Simulation summary

Crystal	Symmetry	Case	Method	Remark	Surface energy [J/m^2]
Hf2O (001)	Pnnm	7.9 Å slab	DFT (PBEsol)	-	2.06
HfZrCu6 (11-20)	R-3	3.7 Å slab	MACE-MPA-0 (machine-learned potential)	-	1.62
BaNCOI (001)	Pnma	17.7 Å slab	hybrid DFT (HSE06)	-	0.28
Ga2NP (010)	Cm	5.3 Å slab	r²SCAN+rVV10	-	1.03
AgCu3	P4/mmm	(110) surface, 3.8 Å film	hybrid DFT (HSE06)	doubtful: it includes the strain energy of another functional's geometry	1.19
Fr2Se (110)	Fm-3m	8.9 Å slab	DFT (r2SCAN)	-	0.20
Ru2Co3Ni	P3m1	(11-20) surface, 3.9 Å film	hybrid DFT (HSE06)	doubtful: it includes the strain energy of another functional's geometry	2.27
RhCo2 (100)	P4/nmm	10.3 Å slab	DFT-LDA	doubtful: it includes the strain energy of another functional's geometry	3.11
Ni2AgAl3	P4/mmm	(110) surface, 4.1 Å film	r²SCAN+rVV10	-	1.68
Be6NiZn (11-20)	R-3m	7.3 Å slab	DFT (r2SCAN)	-	1.76
Ga3AlAs2Sb2 (010)	Cm	6.3 Å slab	SevenNet-l3i5 (machine-learned potential)	-	0.48
InAl3N2P2 (11-20)	P3m1	5.3 Å slab	HSEsol	doubtful: it includes the strain energy of another functional's geometry	0.56